Simulation summary

Formula & Symmetry & Case & Theory & Remark & Result \\
\hline
Ga6Al2N5P3 & Pm & C substituting for P (site 1 of 3), 1 in 6 & r2SCAN+rVV10 & doubtful & net spin moment of the cell 0.112 μB; largest spin moment on one atom 0.070 μB \\
TaTi$_2$Si$_6$ & C222 & Hf$_{Ta}$ defect, sublattice concentration 1/4 & N12 & - & density of states within about 0.4 eV of the Fermi level 0.349 states/eV per atom \\
In$_4$N$_3$As & P3m1 & (11-20) face, t$_{film}$ = 5.5 Å & HISS & - & calculated band gap 1.12 eV \\
NiRu$_2$Lu$_3$ & P4/mmm & - & HSE06 & - & calculated band gap 0.00 eV \\
Ir$_4$WV$_3$ & Imm2 & - & PET-OMat-S (machine-learned potential) & - & shear modulus (Hill average) 103.1 GPa; Young's modulus (Hill average) 275.1 GPa; highest zone-centre vibration of the computed cell 301.9 cm⁻¹; energy of mixing from VIr and WIr in the Cmmm structure 10.22 meV/atom; Poisson's ratio (Hill average) 0.334; longitudinal speed of sound in a polycrystal 5.068 km/s \\
Pd$_2$LaSbP & Cmme & Ag$_{Pd}$ defect (5-fold site), sublattice concentration 1/12 & PBEsol & - & substitution energy 1.55 eV \\
ordered Sc$_{0.5}$In$_{0.5}$N & C2/c & Si$_{N}$ defect (next to 3 In and 3 Sc), sublattice concentration 1/16 & r2SCAN & - & lattice constant a 11.39 Å; lattice constant b 6.532 Å; lattice constant c 5.734 Å; mean distance from the doped site to its 6 nearest neighbours 2.491 Å; change in volume per atom 4.939 % \\
Al$_7$Ti & C2/m & V$_{Al}^{×}$ defect (site 4 of 4), supercell of 32 atoms, under aluminum-rich conditions & PBEsol & - & formation energy 1.68 eV \\
chalcopyrite AlAgS$_2$ & I-42d & Sc$_{Ag}$ defect, sublattice concentration 1/8 & WC & doubtful: it includes the strain energy of another functional's geometry & substitution energy -0.28 eV \\
CdCu$_2$SiS$_4$ & Pmn2$_1$ & Te$_{S}$ defect (site 2 of 3), sublattice concentration 1/16 & r2SCAN+D3(BJ) & - & substitution energy 1.50 eV \\
ordered In$_{0.375}$Ga$_{0.5}$Al$_{0.125}$P & Pm & V$_{P}^{×}$ defect (site 2 of 8), 32-atom cell, μ$_i$ = μ$_i$(pure element) & TPSS & doubtful: it includes the strain energy of another functional's geometry & formation energy 3.60 eV \\
Au$_4$MnHf & P4/mmm & - & PBEsol & - & elastic constant C13 130.7 GPa; elastic constant C33 257.2 GPa; elastic constant C44 61.02 GPa; largest spin moment on one atom 3.983 μB; Poisson's ratio (Hill average) 0.368 \\
Zr13Re2Te12 & Cm & far pair & r2SCAN+D3(BJ)-ATM+SOC & doubtful: it includes the strain energy of another functional's geometry & interaction energy of the pair (negative for attraction) 1.102 eV \\
infinite-layer CuSrO$_2$ & - & Pt$_{Cu}$ defect, sublattice concentration 1/8 & PBEsol & - & density of states within about 0.4 eV of the Fermi level 0.335 states/eV per atom \\
Sn$_4$CoMn & I422 & (100) face, t$_{film}$ = 6.4 Å & PBEsol & - & mean distance to the nearest neighbour 2.574 Å; distance between the film's outermost nuclei 5.253 Å; shortest distance between two atoms 2.538 Å \\
ordered Ta$_{0.75}$Nb$_{0.25}$Co$_2$Al & Pm-3m & - & PBEsol+DMFT & - & calculated band gap 0.00 eV \\
ordered In$_{0.2}$Ga$_{0.2}$Al$_{0.6}$Sb & Imm2 & (010) face, t$_{film}$ = 8.8 Å & HSE06 & - & surface energy 0.55 J/m2 \\
Y3Ru2Al9 & Immm & neutral Al vacancy (10-fold site), 42-atom cell, from the pure elements & BEEF-vdW & doubtful: it includes the strain energy of another functional's geometry & formation energy 2.01 eV \\
InPdPtLa & R3m & (11-20) face, t$_{film}$ = 4.6 Å & r2SCAN+SOC & doubtful & density of states within about 0.2 eV of the Fermi level 0.408 states/eV per atom \\
Nb2WTiC4 & R3m & - & PET-OMAD-S (machine-learned potential) & - & volume 10.5 Å³/atom \\
ordered GaP$_{0.5}$As$_{0.5}$ & - & (110) film, ~10 Å thick, outermost As replaced by Sb & PBEsol & - & electron affinity 4.09 eV \\
CdAg$_2$GeSeTe$_3$ & Cm & (010) face, t$_{film}$ = 13.3 Å & HSE06 & - & calculated smallest direct gap 1.138 eV \\
ordered ZnS$_{0.5}$Se$_{0.5}$ & P1 & V$_{S}^{×}$ defect (site 3 of 3), 36-atom cell, μ$_i$ = μ$_i$(pure element) & PBEsol+D3 & doubtful: it includes the strain energy of another functional's geometry & formation energy 4.25 eV \\
Cu$_2$SiTe$_3$ & Cm & - & MACE-MPA-0 (machine-learned potential) & - & volume 26.8 Å³/atom \\